Relaxed structures from a DFT study of these cases:
- a Si vacancy with 4 N in place of 4 C beside it near the interface of nitrided SiO2 on the polar faces of 4H-SiC
- a Si vacancy near the interface of nitrided SiO2 on the polar faces of 4H-SiC

They can include metastable forms and reference structures, such as a clean host or a free molecule. Learned potentials proposed many of the starting structures, and made any amorphous part.

A periodic cell (C79H3N17O62Si121, charge +2), relaxed in r2SCAN:
282
Lattice="11.0972 0 0 -0.4268 11.089 0 -0.4669 -0.38 26.8402" pbc="T T T"
C 7.98 0.714 0.557
C 2.018 2.071 0.732
C 3.276 7.298 0.695
C 0.201 7.959 0.685
C 10.122 2.953 0.81
C 6.331 6.53 0.762
N 4.996 1.395 0.943
C 1.206 5.069 0.883
N 8.366 8.804 0.9
N 5.394 9.585 0.883
N 10.537 10.988 0.917
N 7.087 3.624 0.987
N 4.182 4.297 0.994
N 9.241 5.839 1.018
N 2.44 10.268 0.961
Si 9.722 1.152 1.319
Si 5.016 7.869 1.28
Si 1.984 8.566 1.331
Si 10.039 9.304 1.296
Si 7.094 10.026 1.26
Si 1.568 0.342 1.376
Si 6.673 1.919 1.357
Si 3.746 2.603 1.376
Si 0.755 3.344 1.438
Si 8.769 4.151 1.436
Si 5.832 4.792 1.444
Si 2.934 5.529 1.437
Si 8.039 7.092 1.405
Si 4.128 10.777 1.372
Si -0.167 6.264 1.47
C 9.676 1.155 3.235
C 4.981 7.792 3.206
C 1.981 8.518 3.242
C 10.118 9.259 3.224
C 7.118 10.05 3.197
C 1.567 0.399 3.275
C 6.697 1.878 3.26
C 3.698 2.608 3.284
C 0.735 3.35 3.316
C 8.823 4.107 3.313
C 5.843 4.845 3.319
C 2.87 5.581 3.313
C -0.129 6.306 3.33
C 7.969 7.076 3.286
C 4.128 10.756 3.27
Si 8.827 10.507 3.849
Si 6.264 0.161 3.884
Si 3.272 0.889 3.913
Si 0.292 1.623 3.906
Si 8.395 2.373 3.895
Si 5.409 3.107 3.913
Si 2.441 3.848 3.928
Si 10.539 4.58 3.93
Si 7.545 5.349 3.921
Si 4.572 6.084 3.909
Si 1.581 6.809 3.912
Si 9.679 7.559 3.904
Si 6.688 8.318 3.857
Si 3.7 9.026 3.866
Si 0.713 9.764 3.887
C 6.261 0.162 5.796
C 3.27 0.895 5.83
C 0.293 1.631 5.822
C 8.397 2.377 5.798
C 5.404 3.113 5.82
C 2.432 3.858 5.829
C 10.541 4.592 5.826
C 7.543 5.349 5.809
C 4.568 6.088 5.806
C 1.578 6.82 5.813
C 9.677 7.565 5.798
C 6.684 8.307 5.773
C 3.701 9.029 5.783
C 0.719 9.773 5.807
C 8.824 10.507 5.765
Si 9.672 1.135 6.398
Si 6.69 1.884 6.417
Si 3.697 2.619 6.444
Si 0.726 3.36 6.428
Si 8.816 4.112 6.399
Si 5.838 4.848 6.42
Si 2.865 5.593 6.418
Si -0.139 6.337 6.403
Si 7.966 7.077 6.408
Si 4.986 7.811 6.411
Si 2.002 8.545 6.425
Si 10.104 9.287 6.408
Si 7.116 10.022 6.4
Si 4.13 10.749 6.422
Si 1.571 0.4 6.457
C 9.672 1.138 8.29
C 6.686 1.893 8.316
C 8.809 4.127 8.282
C 5.835 4.846 8.318
C 2.868 5.593 8.314
C -0.146 6.353 8.291
C 7.969 7.076 8.311
C 4.988 7.807 8.311
C 2.002 8.551 8.333
C 10.107 9.296 8.308
C 7.117 10.02 8.303
C 4.129 10.751 8.331
C 1.569 0.399 8.424
C 3.684 2.62 8.371
C 0.719 3.371 8.36
Si 10.054 2.875 8.85
Si 7.962 0.653 8.925
Si 4.986 1.382 8.943
Si 7.119 3.622 8.934
Si 1.149 5.16 8.882
Si 9.254 5.844 8.919
Si 6.263 6.575 8.934
Si 3.288 7.319 8.949
Si 0.288 8.073 8.934
Si 8.402 8.802 8.933
Si 5.418 9.52 8.95
Si 10.934 -0.086 8.967
Si 1.988 2.119 8.994
Si 4.138 4.356 8.955
Si 2.447 10.247 9.015
N 10.761 -0.112 10.73
C 10.061 2.866 10.717
C 7.966 0.664 10.822
C 4.968 1.363 10.838
C 7.143 3.623 10.846
C 1.14 5.227 10.776
C 9.274 5.846 10.833
C 6.277 6.571 10.833
C 0.299 8.129 10.848
C 8.424 8.805 10.834
N 2.598 10.108 10.789
N 2.087 2.368 10.875
C 4.164 4.357 10.862
C 3.287 7.303 10.854
C 5.431 9.508 10.86
Si 0.612 3.533 11.058
Si 9.7 1.125 11.37
Si 6.704 1.889 11.446
Si 7.98 7.09 11.416
Si 10.123 9.374 11.434
Si 7.127 10.02 11.45
Si 3.778 2.634 11.476
Si 8.862 4.12 11.452
Si 5.872 4.856 11.467
Si 2.874 5.593 11.451
Si -0.144 6.389 11.481
Si 4.995 7.775 11.487
Si 2.024 8.572 11.454
Si 4.119 10.715 11.455
C 1.377 2.654 12.341
C 9.814 1.155 13.248
C 6.766 1.892 13.313
C 2.832 5.497 13.346
C 8 7.092 13.277
C 1.996 8.537 13.349
C 7.135 10.025 13.341
C 3.801 2.557 13.389
C 8.944 4.104 13.409
C 5.906 4.832 13.373
C -0.127 6.318 13.432
C 4.976 7.719 13.416
C 10.167 9.388 13.355
C 4.131 10.713 13.36
Si 0.51 1.653 13.623
Si 2.329 3.683 13.618
Si 8.501 2.36 13.917
Si 7.621 5.371 13.885
Si 9.664 7.666 13.915
Si 3.712 8.984 13.937
Si 8.838 10.571 13.927
Si 6.291 0.174 13.951
N 1.652 0.363 13.976
Si 5.513 3.116 14.017
Si 4.557 5.951 14.044
Si 1.6 6.75 14.015
Si 6.701 8.285 13.972
Si 3.356 0.855 14.104
Si 0.758 9.757 14.139
Si 10.544 4.675 14.266
C 0.736 3.326 14.637
O 7.843 5.491 15.507
H 6.708 8.274 15.452
O 8.514 2.179 15.55
N 9.425 7.814 15.624
O 3.498 8.928 15.561
O 8.643 10.748 15.565
N 6.386 0.42 15.69
O 3.742 0.982 15.694
H 0.819 3.196 15.72
O 4.527 5.638 15.674
N 5.474 3.109 15.766
N 1.69 6.721 15.788
N 0.736 9.303 15.844
O 10.395 5.34 16.136
Si 8.01 0.752 16.2
Si 5.167 1.477 16.335
Si 8.939 6.334 16.328
Si 2.161 8.362 16.278
Si 5.027 4.483 16.738
Si 10.458 8.697 16.704
Si 0.65 6.128 17.035
O -0.115 7.432 17.601
O 6.124 5.183 17.704
O 7.996 0.86 17.773
O 3.926 3.885 17.81
O 8.374 6.549 17.78
O 2.55 8.259 17.802
O 5.035 1.534 17.945
O 9.811 9.567 17.885
O 1.055 5.487 18.484
Si 6.945 6.297 18.532
O 6.129 7.693 18.626
O 0.331 0.555 18.81
Si 4.038 2.554 18.764
O 2.585 1.867 18.908
Si 7.654 0.356 19.275
Si 2.497 8.735 19.335
O 2.11 10.301 19.345
O 6.048 10.322 19.277
Si 10.046 10.403 19.254
Si 1.78 0.639 19.547
Si 5.601 8.804 19.696
O 8.601 10.793 19.782
O 4.003 8.642 19.893
O 7.433 5.762 19.957
Si 0.661 6.249 19.969
O 1.425 7.701 19.995
O 7.428 1.692 20.141
O 10.131 6.129 20.084
O 4.61 2.813 20.235
O -0.347 9.749 20.59
Si 8.804 5.458 20.773
O 8.934 3.836 20.865
O 1.484 0.789 21.143
O 6.262 8.438 21.11
Si 7.919 2.664 21.357
O 1.189 5.575 21.352
Si 5.124 2.598 21.757
Si 0.241 10.641 21.846
O 6.551 3.356 21.9
O 5.425 1.049 22.144
O 8.582 6.091 22.227
O 7.631 10.39 22.168
O 8.644 1.804 22.519
Si 6.62 9.181 22.489
O 10.553 0.056 22.759
O 3.99 3.101 22.77
O 1.276 9.875 22.824
Si 8.993 0.301 23.017
Si 1.292 5.746 22.969
O 5.315 9.785 23.216
O 2.34 6.895 23.421
O 7.327 8.122 23.435
Si 5.285 0.209 23.526
O 1.833 4.346 23.537
Si 7.731 6.575 23.497
O 6.403 5.666 23.68
O -0.095 6.104 23.713
O 3.731 0.194 23.892
Si 3.184 3.646 24.05
Si 2.043 10.335 24.186
O 8.649 -0.005 24.587
O 4.579 7.295 24.676
O 6.157 0.837 24.761
O 4.195 4.664 24.796
Si 5.293 5.845 24.832
O 8.645 6.526 24.809
Si 2.981 7.492 24.778
O 2.561 9.024 24.951
O 1.512 0.118 25.146
O 2.647 2.522 25.083
Si 10.138 6.046 25.085
O -0.058 2.145 25.221
O 8.27 2.361 25.353
Si 7.611 0.855 25.509
O 9.992 4.467 25.47
Si 1.42 1.644 25.69
Si 9.733 2.91 25.824
O 2.527 6.677 26.121
O -0.285 7.145 26.117
O 6.123 5.869 26.216
H 0.785 4.691 26.633

A periodic cell (C79H3N17O62Si121, charge +1, net moment 1 μB), relaxed in r2SCAN:
282
Lattice="11.0972 0 0 -0.4268 11.089 0 -0.4669 -0.38 26.8402" pbc="T T T"
C 7.991 0.7 0.54
C 2.029 2.057 0.714
C 6.343 6.513 0.75
C 3.286 7.285 0.687
C 0.211 7.944 0.68
C 10.132 2.938 0.794
N 5.008 1.375 0.925
C 1.218 5.054 0.865
N 8.379 8.785 0.89
N 5.408 9.567 0.868
N 2.453 10.249 0.944
N 10.547 10.97 0.9
N 7.097 3.606 0.971
N 4.195 4.281 0.976
N 9.252 5.822 1.008
Si 7.108 10.009 1.247
Si 9.732 1.135 1.302
Si 6.686 1.899 1.343
Si 5.03 7.855 1.273
Si 1.996 8.554 1.329
Si 10.051 9.289 1.292
Si 1.579 0.325 1.356
Si 3.759 2.584 1.358
Si 0.766 3.327 1.422
Si 8.78 4.132 1.424
Si 5.844 4.774 1.43
Si 2.947 5.511 1.421
Si 8.053 7.076 1.399
Si 4.142 10.758 1.358
Si -0.155 6.246 1.46
C 9.689 1.132 3.214
C 6.714 1.854 3.239
C 4.995 7.771 3.194
C 1.994 8.497 3.231
C 10.131 9.238 3.212
C 7.131 10.028 3.183
C 1.581 0.377 3.252
C 3.715 2.588 3.261
C 0.748 3.33 3.294
C 8.834 4.086 3.296
C 5.858 4.827 3.3
C 2.884 5.563 3.293
C -0.117 6.287 3.316
C 7.982 7.056 3.278
C 4.143 10.733 3.252
Si 8.838 10.488 3.843
Si 6.278 0.14 3.875
Si 3.285 0.868 3.896
Si 0.304 1.601 3.889
Si 8.409 2.351 3.885
Si 5.429 3.088 3.893
Si 2.456 3.829 3.909
Si 10.549 4.56 3.917
Si 7.559 5.327 3.917
Si 4.585 6.062 3.901
Si 1.593 6.787 3.905
Si 9.693 7.538 3.902
Si 6.701 8.298 3.856
Si 3.712 9.007 3.862
Si 0.724 9.745 3.88
C 6.276 0.136 5.78
C 3.287 0.869 5.799
C 0.307 1.602 5.79
C 8.415 2.348 5.781
C 5.436 3.092 5.782
C 2.451 3.834 5.793
C 10.551 4.569 5.798
C 7.56 5.323 5.8
C 4.583 6.062 5.791
C 1.59 6.792 5.799
C 9.691 7.538 5.791
C 6.696 8.281 5.767
C 3.714 9.002 5.771
C 0.731 9.742 5.787
C 8.837 10.478 5.751
Si 1.586 0.369 6.442
Si 9.693 1.105 6.394
Si 6.71 1.856 6.412
Si 3.735 2.599 6.404
Si 0.741 3.335 6.403
Si 8.838 4.08 6.403
Si 5.856 4.821 6.417
Si 2.881 5.561 6.414
Si -0.123 6.302 6.408
Si 7.982 7.047 6.415
Si 4.998 7.78 6.417
Si 2.014 8.512 6.426
Si 10.119 9.257 6.413
Si 7.131 9.994 6.404
Si 4.144 10.723 6.415
C 9.688 1.104 8.272
C 6.702 1.862 8.302
C 3.736 2.606 8.276
C 0.734 3.345 8.279
C 8.829 4.089 8.277
C 5.849 4.823 8.306
C 2.878 5.563 8.295
C -0.133 6.316 8.286
C 7.981 7.047 8.307
C 4.992 7.779 8.31
C 2.008 8.517 8.323
C 10.118 9.267 8.304
C 7.127 9.995 8.3
C 4.136 10.725 8.311
C 1.585 0.373 8.374
Si 7.983 0.628 8.938
Si 4.991 1.364 8.928
Si 2.047 2.12 8.903
Si 10.102 2.833 8.856
Si 7.133 3.59 8.933
Si 1.166 5.1 8.896
Si 9.271 5.805 8.931
Si 6.276 6.544 8.947
Si 0.295 8.031 8.943
Si 8.414 8.769 8.947
Si -0.144 -0.111 8.975
Si 4.15 4.326 8.953
Si 3.291 7.277 8.966
Si 5.425 9.493 8.955
Si 2.45 10.219 9.001
N 2.102 2.338 10.616
C 10.123 2.806 10.702
N 10.325 10.933 10.729
C 7.967 0.643 10.832
C 4.927 1.354 10.819
C 7.139 3.591 10.823
C 1.155 5.131 10.758
C 9.28 5.802 10.829
C 6.277 6.544 10.839
C 0.292 8.082 10.844
C 8.414 8.77 10.839
N 2.589 10.07 10.763
C 4.157 4.329 10.862
C 3.278 7.266 10.87
C 5.419 9.489 10.854
Si 0.765 3.335 11.134
Si 9.725 1.11 11.407
Si 6.665 1.868 11.436
Si 3.644 2.602 11.438
Si 8.882 4.048 11.429
Si 7.99 7.046 11.442
Si 4.092 10.706 11.446
Si 5.867 4.822 11.483
Si 2.845 5.544 11.496
Si -0.116 6.311 11.486
Si 4.986 7.754 11.501
Si 2.005 8.544 11.468
Si 10.116 9.336 11.453
Si 7.117 10.001 11.46
C 0.774 3.264 12.857
C 9.771 1.142 13.305
C 6.678 1.878 13.298
C 8.913 4.037 13.338
C 8.006 7.06 13.302
C 7.098 10.011 13.343
C 4.073 10.72 13.341
C 3.639 2.581 13.357
C 5.903 4.826 13.39
C 2.824 5.513 13.427
C -0.118 6.253 13.425
C 4.967 7.726 13.419
C 1.961 8.551 13.355
C 10.139 9.357 13.368
Si 6.23 0.162 13.942
N 1.573 0.436 13.916
Si 0.404 1.797 13.92
Si 8.425 2.341 13.9
Si 2.211 3.743 13.897
Si -0.357 4.357 13.872
Si 7.672 5.322 13.921
Si 9.692 7.597 13.949
Si 3.678 8.988 13.937
Si 8.802 10.552 13.943
Si 5.41 3.117 13.984
Si 6.7 8.262 13.98
Si 3.271 0.88 14.069
Si 4.554 5.965 14.06
Si 1.565 6.753 14.079
Si 0.724 9.808 14.126
C 0.724 3.303 15.181
O 8.411 2.171 15.536
O 7.965 5.439 15.531
H 6.715 8.255 15.46
O 3.483 8.941 15.558
O 8.567 10.729 15.577
N 6.31 0.409 15.683
O 3.672 0.979 15.663
N 5.382 3.11 15.741
O 4.553 5.684 15.697
N 9.512 7.777 15.659
N 0.736 9.402 15.844
N 1.638 6.792 15.855
Si 7.935 0.745 16.188
Si 5.088 1.476 16.311
H 0.692 3.308 16.269
Si 2.138 8.426 16.312
Si 8.999 6.314 16.422
Si 5.02 4.501 16.734
O 10.369 5.437 16.684
Si -0.624 8.763 16.717
Si 0.619 6.244 17.179
O 6.139 5.173 17.704
O 8.238 6.77 17.742
O 0.028 7.665 17.732
O 7.923 0.873 17.764
O 3.925 3.932 17.827
O 2.609 8.39 17.832
O 9.75 9.676 17.837
O 4.957 1.54 17.926
Si 6.89 6.35 18.52
O 1.171 5.643 18.602
O 5.973 7.677 18.679
O 0.302 0.634 18.808
Si 4.014 2.596 18.759
O 2.539 1.97 18.947
Si 10.018 10.47 19.219
Si 7.629 0.392 19.274
O 6.043 10.339 19.317
Si 2.486 8.838 19.367
O 2.091 10.405 19.364
Si 1.741 0.726 19.555
Si 5.554 8.834 19.737
O 9.017 -0.218 19.79
O 7.449 5.81 19.927
Si 0.695 6.363 20.024
O 3.966 8.767 19.999
O 7.408 1.741 20.133
O 10.154 6.208 20.114
O 1.444 7.823 20.097
O 4.623 2.826 20.227
O -0.372 9.804 20.557
Si 8.815 5.517 20.748
O 8.935 3.889 20.861
O 6.252 8.442 21.134
O 1.433 0.856 21.156
Si 7.923 2.71 21.338
O 1.204 5.636 21.388
Si 5.134 2.623 21.744
Si 0.219 10.672 21.82
O 6.555 3.388 21.907
O 5.439 1.075 22.146
O 8.578 6.135 22.215
O 7.609 10.421 22.155
O 8.653 1.835 22.495
Si 6.617 9.203 22.496
O 10.539 0.052 22.767
O 3.996 3.122 22.763
O 1.269 9.902 22.791
Si 8.982 0.328 22.992
Si 1.304 5.774 22.99
O 5.315 9.806 23.235
O 2.36 6.913 23.438
Si 5.284 0.234 23.52
Si 7.734 6.609 23.486
O 7.339 8.161 23.455
O 1.836 4.368 23.558
O 6.399 5.705 23.664
O -0.087 6.128 23.727
O 3.725 0.221 23.867
Si 3.192 3.661 24.044
Si 2.04 10.354 24.149
O 8.635 0.013 24.564
O 4.593 7.318 24.714
O 6.144 0.861 24.768
O 4.202 4.682 24.793
Si 5.302 5.861 24.827
O 8.64 6.53 24.805
Si 2.995 7.522 24.783
O 2.57 9.054 24.93
O 1.511 0.126 25.123
O 2.658 2.532 25.076
Si 10.132 6.049 25.082
O -0.049 2.156 25.206
O 8.271 2.369 25.347
Si 7.606 0.863 25.496
O 9.991 4.469 25.463
Si 1.429 1.648 25.672
Si 9.738 2.91 25.811
O 2.521 6.701 26.119
O -0.285 7.145 26.116
O 6.143 5.86 26.207
H 0.794 4.678 26.614

A periodic cell (C79H3N17O62Si121, charge +2), relaxed in r2SCAN:
282
Lattice="11.0972 0 0 -0.4268 11.089 0 -0.4669 -0.38 26.8402" pbc="T T T"
C 7.982 0.702 0.547
C 2.02 2.059 0.721
C 3.278 7.289 0.696
C 0.201 7.948 0.69
C 10.124 2.94 0.803
C 6.336 6.516 0.756
N 4.999 1.379 0.933
C 1.208 5.057 0.874
N 8.369 8.788 0.896
N 5.398 9.57 0.875
N 10.538 10.972 0.909
N 7.089 3.609 0.98
N 4.186 4.284 0.984
N 9.244 5.824 1.016
N 2.442 10.252 0.952
Si 9.724 1.138 1.309
Si 6.676 1.903 1.349
Si 5.02 7.854 1.274
Si 1.985 8.553 1.332
Si 10.041 9.29 1.297
Si 7.098 10.011 1.251
Si 1.57 0.327 1.363
Si 3.749 2.588 1.364
Si 0.757 3.33 1.43
Si 8.772 4.136 1.431
Si 5.836 4.778 1.436
Si 2.938 5.516 1.427
Si 8.043 7.077 1.402
Si 4.131 10.761 1.362
Si -0.164 6.249 1.467
C 9.679 1.137 3.225
C 4.986 7.774 3.2
C 1.983 8.501 3.24
C 10.12 9.242 3.223
C 7.122 10.031 3.19
C 1.57 0.382 3.263
C 6.703 1.859 3.25
C 3.703 2.591 3.271
C 0.738 3.333 3.307
C 8.826 4.088 3.307
C 5.849 4.829 3.31
C 2.874 5.565 3.303
C -0.126 6.288 3.326
C 7.975 7.057 3.285
C 4.132 10.737 3.259
Si 6.692 8.299 3.85
Si 8.83 10.491 3.844
Si 6.268 0.141 3.873
Si 3.275 0.871 3.899
Si 0.295 1.605 3.895
Si 8.4 2.354 3.888
Si 5.416 3.09 3.897
Si 2.445 3.831 3.915
Si 10.541 4.562 3.923
Si 7.551 5.328 3.918
Si 4.575 6.064 3.901
Si 1.584 6.79 3.907
Si 9.685 7.54 3.903
Si 3.704 9.008 3.857
Si 0.716 9.747 3.881
C 6.264 0.139 5.784
C 3.275 0.875 5.812
C 0.296 1.609 5.809
C 8.403 2.353 5.794
C 5.416 3.094 5.797
C 2.437 3.838 5.81
C 10.544 4.571 5.816
C 7.553 5.323 5.81
C 4.57 6.064 5.8
C 1.582 6.797 5.808
C 9.685 7.54 5.801
C 6.689 8.282 5.766
C 3.705 9.007 5.774
C 0.722 9.752 5.798
C 8.828 10.487 5.762
Si 1.575 0.38 6.444
Si 9.681 1.116 6.396
Si 6.692 1.861 6.4
Si 3.71 2.602 6.415
Si 0.73 3.34 6.412
Si 8.829 4.082 6.404
Si 5.843 4.825 6.408
Si 2.865 5.567 6.414
Si -0.13 6.307 6.407
Si 7.972 7.052 6.402
Si 4.989 7.787 6.401
Si 2.005 8.523 6.412
Si 10.108 9.266 6.401
Si 7.119 9.998 6.388
Si 4.131 10.729 6.405
C 9.68 1.116 8.299
C 6.685 1.867 8.301
C 3.707 2.606 8.315
C 0.731 3.346 8.314
C 8.829 4.085 8.299
C 5.843 4.823 8.307
C 2.864 5.565 8.314
C -0.132 6.313 8.305
C 7.974 7.048 8.306
C 4.988 7.78 8.303
C 2.003 8.527 8.319
C 10.11 9.271 8.303
C 7.117 9.993 8.292
C 4.126 10.728 8.315
C 1.577 0.385 8.403
Si 7.957 0.628 8.9
Si 4.975 1.365 8.916
Si 10.11 2.847 8.877
Si 7.122 3.593 8.915
Si 4.144 4.332 8.938
Si 1.153 5.091 8.91
Si 9.26 5.814 8.914
Si 6.266 6.55 8.925
Si 3.285 7.29 8.935
Si 0.292 8.043 8.916
Si 8.403 8.773 8.922
Si 5.412 9.496 8.931
Si -0.148 -0.11 8.955
Si 2.014 2.127 8.957
Si 2.439 10.227 8.992
N 10.748 -0.151 10.735
N 2.057 2.348 10.732
C 7.924 0.633 10.802
C 4.919 1.352 10.822
C 10.147 2.813 10.772
C 7.137 3.587 10.821
C 1.147 5.122 10.824
C 9.274 5.808 10.825
C 6.272 6.545 10.83
C 3.279 7.282 10.845
C 0.295 8.097 10.826
C 8.408 8.77 10.829
C 5.41 9.487 10.842
N 2.575 10.083 10.771
C 4.16 4.332 10.858
Si 9.65 1.082 11.31
Si 0.76 3.374 11.28
Si 6.655 1.867 11.414
Si 3.668 2.611 11.416
Si 8.865 4.062 11.402
Si 2.873 5.574 11.444
Si -0.128 6.352 11.439
Si 7.979 7.048 11.419
Si 2.012 8.544 11.435
Si 10.105 9.324 11.422
Si 7.101 9.985 11.432
Si 4.092 10.697 11.422
Si 5.871 4.827 11.459
Si 4.986 7.755 11.472
C 9.71 1.058 13.222
C 0.767 3.151 13.161
C 6.703 1.868 13.287
C 8.896 4.042 13.338
C 7.996 7.057 13.289
C 1.975 8.518 13.336
C 7.082 9.989 13.325
C 4.085 10.71 13.329
Si 0.37 1.399 13.414
C 3.687 2.569 13.353
C 5.907 4.822 13.38
C 2.859 5.557 13.357
C -0.122 6.31 13.373
C 4.968 7.724 13.405
C 10.136 9.34 13.352
N 1.604 0.343 13.844
Si 2.435 3.84 13.83
Si 10.603 4.562 13.837
Si 6.239 0.151 13.933
Si 8.433 2.329 13.887
Si 7.645 5.339 13.919
Si 9.664 7.609 13.937
Si 3.685 8.976 13.929
Si 8.767 10.483 13.927
Si 5.464 3.114 13.991
Si 4.581 5.979 14.044
Si 6.688 8.253 13.97
Si 3.319 0.862 14.051
Si 1.578 6.751 14.064
Si 0.729 9.695 14.118
C 0.841 3.686 14.767
O 8.465 2.14 15.511
H 0.614 2.913 15.506
O 7.965 5.436 15.521
H 6.708 8.248 15.451
O 3.486 8.933 15.548
O 3.66 0.978 15.647
N 9.507 7.774 15.644
O 8.565 10.712 15.55
N 6.314 0.409 15.669
N 5.397 3.101 15.738
O 4.529 5.656 15.669
N 1.645 6.768 15.832
N 0.748 9.376 15.831
Si 7.942 0.728 16.185
Si 5.09 1.468 16.312
Si 2.154 8.396 16.311
Si 8.997 6.312 16.419
O 10.378 5.417 16.617
Si 5.02 4.497 16.736
Si -0.623 8.752 16.714
Si 0.622 6.218 17.169
O 6.136 5.192 17.68
O 8.244 6.762 17.737
O 0.018 7.636 17.704
O 7.928 0.869 17.753
O 3.924 3.915 17.811
O 2.612 8.342 17.825
O 9.77 9.675 17.823
O 4.949 1.528 17.916
Si 6.887 6.357 18.523
O 1.155 5.619 18.59
O 5.973 7.685 18.665
O 0.282 0.638 18.807
Si 4.003 2.581 18.761
O 2.529 1.949 18.91
Si 10.014 10.462 19.224
Si 7.619 0.383 19.271
O 6.021 10.344 19.287
O 2.064 10.382 19.301
Si 2.476 8.821 19.359
Si 1.733 0.71 19.541
Si 5.546 8.84 19.732
O 8.996 -0.26 19.766
O 7.443 5.805 19.919
Si 0.683 6.342 20.029
O 3.955 8.766 19.985
O 7.411 1.735 20.118
O 10.143 6.192 20.096
O 1.428 7.806 20.072
O 4.605 2.809 20.223
O -0.372 9.802 20.555
O 8.924 3.881 20.847
Si 8.806 5.507 20.752
O 1.456 0.835 21.141
O 6.252 8.455 21.119
Si 7.911 2.706 21.336
O 1.194 5.631 21.391
Si 5.119 2.618 21.75
Si 0.22 10.671 21.826
O 6.539 3.39 21.883
O 5.436 1.074 22.147
O 7.613 10.421 22.149
O 8.569 6.127 22.211
O 8.635 1.835 22.494
Si 6.617 9.204 22.493
O 10.535 0.076 22.748
O 3.98 3.121 22.758
O 1.26 9.898 22.797
Si 8.976 0.331 22.996
Si 1.294 5.771 23.002
O 5.313 9.805 23.225
O 2.351 6.911 23.44
O 7.338 8.155 23.439
Si 5.279 0.23 23.523
Si 7.726 6.602 23.488
O 1.826 4.363 23.558
O 6.392 5.7 23.665
O -0.099 6.125 23.73
O 3.718 0.216 23.861
Si 3.183 3.658 24.049
Si 2.035 10.351 24.159
O 8.631 0.012 24.564
O 4.587 7.314 24.71
O 6.141 0.855 24.768
O 4.197 4.676 24.791
Si 5.296 5.857 24.832
O 8.633 6.528 24.804
Si 2.988 7.517 24.79
O 2.566 9.051 24.934
O 1.505 0.126 25.127
O 2.651 2.527 25.079
Si 10.124 6.05 25.091
O -0.057 2.155 25.212
O 8.265 2.366 25.35
Si 7.601 0.862 25.502
O 9.983 4.469 25.469
Si 1.421 1.648 25.679
Si 9.731 2.911 25.818
O 2.514 6.697 26.123
O -0.296 7.144 26.123
O 6.134 5.856 26.211
H 0.784 4.68 26.624
